DFT results

With DFT-LDA, we obtain for a sheet of GeBiSbTe4 (-1.5% uniaxial strain along a shortest lattice vector) a conduction-band effective mass of 0.11 m_0.

Calculations on Sc3RuIr2P3 in Amm2 (-1% biaxial strain in the (010) plane) with DFT (PBEsol) yield a longest P bond length in the first coordination shell of 2.694 Å and a relative change in the (010) interplanar spacing of 0.725 %.